Calculated properties

Q: What does DFT-r2SCAN give for Ag1 Al3 Ni2 in P3m1, #156?
A: The compression modulus is 129 GPa.

Q: What does PET-OMat-S (machine-learned potential) give for As3 Ga6 In1 Sb4 in R3m, #160?
A: The compression modulus is 46 GPa.

Q: What does DFT-PBEsol give for Ag2MgSnSe2Te2 in C2?
A: The compression modulus is 46 GPa.

Task: estimate the rVV10 result for C12H4F4Cl2Se2 in P-1 (remark: doubtful: the cell isn't fully relaxed).
Answer: compression modulus 18 GPa

Task: estimate the PET-MAD-S 1.6 (machine-learned potential) result for Hg2 S1 Se3 Zn2 in P3m1, #156.
Answer: compression modulus 55 GPa

Task: estimate the PET-OMat-S (machine-learned potential) result for Ag5 Sc4 Zr1 in P4/mmm, #123.
Answer: compression modulus 82 GPa

Q: What does DFT-PBEsol give for BaMgAl3 in I-4m2?
A: The compression modulus is 49 GPa.

Q: What does SevenNet-0 (machine-learned potential) give for Zr3CO in R-3?
A: The compression modulus is 152 GPa.

Task: estimate the DFT-PBEsol result for Hf2 Ru1 V1 in P4/mmm, #123 (fixed Hf$_{2}$TaRu cell).
Answer: compression modulus 129 GPa

Q: What does DFT-HSE06 give for B1 Li1 Mg1 N2 in I$\bar{4}$m2, #119?
A: The compression modulus is 87 GPa.

Q: What does DFT-r2SCAN give for Bi2 Nb1 Si2 Zr1 in P4mm, #99?
A: The compression modulus is 109 GPa.

Q: What does MACE-MPA-0 (machine-learned potential) give for Mg2 Se4 Te1 Zn3 in Imm2, #44?
A: The compression modulus is 49 GPa.

Task: estimate the DFT-PBEsol result for B1 Ni2 Ru4 Ti2 in I4/mmm, #139.
Answer: compression modulus 256 GPa

Q: What does DFT-r2SCAN give for Mn1 Sn1 in C2/m, #12?
A: The compression modulus is 50 GPa.

Q: What does HSE12s give for hexagonal close-packed La?
A: The compression modulus is 26 GPa.
When La (dhcp, P63/mmc) is measured, the bulk modulus is 24.3 GPa.

Task: estimate the DFT-r2SCAN result for V2CO in P63/mmc.
Answer: compression modulus 271 GPa

Task: estimate the MACE-MPA-0 (machine-learned potential) result for Nb2 Si2 Ta1 in P4/mbm, #127.
Answer: compression modulus 230 GPa

Task: estimate the DFT-PBEsol result for TiWCo5Pt in Pmm2.
Answer: compression modulus 274 GPa

Task: estimate the PET-OMAD-S (machine-learned potential) result for Ba1 P1 Ru2 Si1 in I4mm, #107.
Answer: compression modulus 79 GPa

Q: What does PET-OMat-S (machine-learned potential) give for Hf1 U2 in P6/mmm, #191?
A: The compression modulus is 97 GPa.

Task: estimate the MACE-MPA-0 (machine-learned potential) result for Ba2CaRuS6 in I4/m.
Answer: compression modulus 57 GPa

Task: estimate the DFT-r2SCAN result for Au2 Ba4 Bi1 P1 in Pmmm, #47.
Answer: compression modulus 37 GPa

Task: estimate the DFT-r2SCAN result for C4 Ge1 Nb2 Ti1 in P3m1, #156.
Answer: compression modulus 184 GPa

Q: What does SevenNet-l3i5+D3(BJ) (machine-learned potential) give for Ga4 S1 Se2 Te1 in P3m1, #156?
A: The compression modulus is 29 GPa.